Computed values

[CoF3(OH)(H2O)2]⁻(aq), octahedral, spin multiplicity 1 by B3LYP-D4/C-PCM with no outer waters (remark: a species may have a lower form) -> shortest bond length from Co to F 1.848 Å, longest bond length from Co to F 1.865 Å, bond length from Co to hydroxide 1.855 Å, shortest bond length from Co to water 1.975 Å, longest bond length from Co to water 2.015 Å